DFT-PBE predicts that HfZrSn2Se8 (hafnium zirconium tin selenide) in C2 (-2% biaxial strain parallel to (010)) has an electron effective mass of 0.59 electron masses.

optB88-vdW predicts that Ge4Si7Sn3 in Cm has an electron effective mass of 0.14 electron masses.

When PbSe (Fm-3m) is measured, the electron mass is 0.07 m_e (300 K). DFT (LDA) gives PbSe (lead selenide) in I4/mmm (remark: doubtful: the gap is so narrow that the bands may be inverted) an electron effective mass of 0.10 electron masses.

DFT (r2SCAN) gives AsB4P2Sb in Pmm2 an electron effective mass of 0.30 electron masses.

DFT-PBEsol predicts that CsInS2 in I-42d has an electron effective mass of 0.35 electron masses.

DFT-PBE gives C2SiTi in P63mc an electron effective mass of 0.71 electron masses.

DFT-PBE predicts that GeO4Si in Cmmm (under 4 GPa pressure) has an electron effective mass of 0.33 electron masses.

DFT (LDA) predicts that AlBN2 in P3m1 (+2% biaxial strain in the (0001) plane, other dimensions held) (remark: doubtful) has an electron effective mass of 0.50 electron masses.

DFT-PBE gives BaFe2HfO6 (barium iron hafnium oxide) in R3 (-2% biaxial strain parallel to (10-10)) (remark: doubtful) an electron effective mass of 6.36 electron masses.

rev-vdW-DF2 gives MoSSe3W in P3m1 (uniaxially strained by +3% along [0001], zero transverse strain) (remark: doubtful) an electron effective mass of 0.77 electron masses.

DFT-PBEsol predicts that ZrGeO4 in I-4m2 has an electron effective mass of 0.60 electron masses.

As measured, GeMg2 (Fm-3m) has an electron mass of 0.18 m_e (density-of-states). GLLB-SC predicts that cubic GeMg2 has an electron effective mass of 0.25 electron masses.